fcc Co(111)/rhombohedral MoS2(0001) interface by r²SCAN+rVV10 (remark: this method failed a lab check: work of separation) → W_sep 1.16 J/m2
C2/m As2Te3(100) on Amm2 BaTiO3(100) by r²SCAN+rVV10 → W_sep 0.31 J/m2, closest atomic contact across the interface 2.86 Å, potential step due to the interface dipole -0.54 eV
Pt3Sn(111)/zinc blende-type BN(110) interface by r²SCAN+rVV10 (remark: this method failed its lab check) → W_sep 0.98 J/m2, work of adhesion Wad (at most 2γ_metal) 0.98 J/m2, angle of contact 115 °
PbTe(110)/Cu2S(100) interface by r²SCAN+rVV10 → W_sep 0.54 J/m2, closest atomic contact across the interface 2.59 Å, potential step due to the interface dipole -0.86 eV
AuSn(0001)/Ge2Sb2Te5(0001) interface by r²SCAN+rVV10 (remark: this method failed a lab check: work of separation) → W_sep 1.12 J/m2
Sc2Te3(001)/InP(110) interface by r²SCAN+rVV10 → W_sep 1.00 J/m2, closest atomic contact across the interface 2.78 Å, potential step due to the interface dipole -0.02 eV
R-3c Ga2O3(01-12) on P-31m BaSb2O6(10-11) by r²SCAN+rVV10 → W_sep 1.52 J/m2, closest atomic contact across the interface 1.87 Å, potential step due to the interface dipole -0.10 eV
Ni3P(100)/Ta2B(211) interface by r²SCAN+rVV10 → W_sep 4.79 J/m2, closest atomic contact across the interface 2.07 Å, ΔΦ (Ni3P relative to Ta2B) 0.17 eV